First-principles data

MS2 predicts that Ca₂Pd₃As (R3̄m, No. 166) (remark: doubtful: it includes the strain energy of another functional's geometry) has an E_form of -0.7 eV atom⁻¹.
r²SCAN gives CsBe4P3 (P4/mmm) an E_form of -0.5 eV atom⁻¹.
HSE06 predicts that TiMoAuAl₅ (Pmm2, No. 25) has an E_form of -0.4 eV atom⁻¹.
OFR2 predicts that CuPd₃Au₂Sn₈ (Pm, No. 6) (remark: doubtful: it includes the strain energy of another functional's geometry) has an E_form of -0.3 eV atom⁻¹.
LDA gives MgAl₂SnO₆ (P3̄m1, No. 164) (remark: doubtful: it includes the strain energy of another functional's geometry) an E_form of -2.7 eV atom⁻¹.
PET-MAD-S 1.6 (machine-learned potential) predicts that K₂CdSiTe₄ (Fmm2, No. 42) has an E_form of -0.8 eV atom⁻¹.
optB86b-vdW predicts that ScTiCo₂ (P4/mmm, No. 123) (remark: doubtful: it includes the strain energy of another functional's geometry) has an E_form of -0.4 eV atom⁻¹.
WC predicts that Ta₂ZrTiSi₄ (Pm, No. 6) (remark: doubtful: it includes the strain energy of another functional's geometry) has an E_form of -0.7 eV atom⁻¹.